Simulation summary

compound	symmetry	system	method	result
Y3PtPd2Sn3	P-62m	(10-10) surface, 19.3 Å film	r2SCAN meta-GGA	computed band gap 0.00 eV
TlTaF6	R-3	Pb substituting for Tl, 1 in 4	DFT (PBEsol)	net spin moment of the cell 1 μB; largest spin moment on one atom 0.210 μB
AgAlS2	Pna21	(010) surface, 15.7 Å film	r2SCAN+D4	electron affinity 3.73 eV
Zr3S4Te2	P3m1	-	r2SCAN meta-GGA	density of states within about 0.4 eV of the Fermi level 0.242 states/eV per atom
Li2AgAsS4	I-42m	-	DFT (PBEsol)	formation energy -0.59 eV per atom
tetragonal CuFe2Zr3	P4/mmm	-	EAM (force field)	volume 15.8 Å³ per atom
orthorhombic MnNbTaB4 (010)	Imm2	8.0 Å film	DFT (PBEsol)	surface energy 3.87 J/m²
monoclinic AlGaAs2	Cm	point defect As_Ga^×, 40-atom cell, from the pure elements	PET-MAD-S 1.6 (machine-learned potential)	formation energy 0.57 eV